cyclo-C(CHC)CHCHCHCH adsorption structure on Rh(111) by rev-vdW-DF2 → smallest bond length between C of the adsorbate and Rh of the surface 1.96 Å, longest carbon-carbon bond length in the adsorbate 1.48 Å